Simulation summary

With optB88-vdW on rev-vdW-DF2 geometries, we obtain for an ordered monolayer of the phosphonic acid C10H6F17O3P (R-PO(OH)2 → RPO3H* + ½ H2, R = 1H,1H,2H,2H-perfluorodecyl) on bare θ-TaN(0001), Ta termination (surface density 3.36 molecules per nm², 1 in each cell) (remark: this kind of calculation missed its lab check; such changes were mostly too negative; noisy by about 0.05 eV; a packing that reacted further is lower, so the layer may not last) a coating-induced work function change of -2.48 eV. With rev-vdW-DF2, we obtain for an ordered monolayer of the phosphonic acid C6H7O3P (R-PO(OH)2 → RPO3H* + ½ H2, R = phenyl) on pristine Pt(111) (surface density 4.28 molecules per nm², 2 in each cell) (remark: this kind of calculation missed its lab check; such changes were mostly too negative) a coating-induced work function change of -2.19 eV.